Computed values

Q: What does DD-PBE0 give for a single H trapped at an O vacancy in amorphous In–Mg–O with an In:Mg cation ratio of 5:1 (remark: a learned potential made the glass; not checked against measurements)?
A: The σ over sites of the H insertion energy per atom, from H2 gas into the vacancy, empty charge state 0, filled charge state +1, EF = CBM is 0.24 eV and the σ over sites of the H insertion energy per atom, from H2 gas into the vacancy, empty charge state +2, filled charge state +1, EF = CBM is 0.47 eV.